Calculated properties

Calculations on YTlSe4 (I4/mcm) (start: r²SCAN, carriers: electrons) with G₀W₀@r2SCAN yield a G0W0 electron effective mass along the lightest direction of 0.31 mₑ, a G0W0 electron effective mass along the heaviest direction of 1.32 mₑ, an assured conduction-band density of states effective mass in the G0W0 approximation of 1.61 mₑ, an electron complexity factor (G0W0) of 7.5 and an assured N_v*K* for electrons from one-shot GW of 7.5. Calculations on spinel Al2CdO4 (start: r²SCAN, carriers: electrons) with G₀W₀@r2SCAN yield a G0W0 electron effective mass along the lightest direction of 0.34 mₑ, a G0W0 electron effective mass along the heaviest direction of 0.34 mₑ, an assured conduction-band density of states effective mass in the G0W0 approximation of 0.33 mₑ, an electron complexity factor (G0W0) of 1 and an assured N_v*K* for electrons from one-shot GW of 1. Calculations on AlHg2AgTe4 (I-42m) (start: r²SCAN, carriers: electrons) with G₀W₀@r2SCAN yield a G0W0 electron effective mass along the lightest direction of 0.07 mₑ, a G0W0 electron effective mass along the heaviest direction of 0.08 mₑ, an assured conduction-band density of states effective mass in the G0W0 approximation of 0.07 mₑ, an electron complexity factor (G0W0) of 0.9 and an assured N_v*K* for electrons from one-shot GW of 0.9.